Co25Ti4 (I-43m); r2SCAN; crystal density 8.36 g/cm^3; E_hull (compound itself excluded from the hull) 10 meV/atom; atomization energy per atom 4.82 eV per atom; density of states at the Fermi level 0.95 per eV per atom
HgCuAgGeTe4 (I-4), temperature: 300; HSE06; HSE06 lattice thermal conductivity κ_lat in the c direction at 300 K from the phonon Boltzmann equation 1.47 W m⁻¹ K⁻¹
PdCs2C2 (P-3m1); r2SCAN; calculated electronic band gap 1.89 eV
BeHgS2(102) surface (I-42d); r2SCAN; surface energy per unit area 0.41 J/m2
barium yttrium oxide (BaY2O4) (Pnma); HSE06; V/N 15.5 Å³/atom
lanthanum borogermanate stillwellite (P3_1); HSE06; calculated minimum direct band gap 6.15 eV; calculated E_g (with SOC) 6.13 eV; crystal density 5.16 g/cm^3; E_hull (compound itself excluded from the hull) -12 meV/atom
Ga2BiTe4 (P4/nnc); G0W0 with spin-orbit coupling; calculated electronic band gap 1.42 eV
TiV2N (P4/nmm); r2SCAN; magnetization M 0.00 Bohr magnetons per atom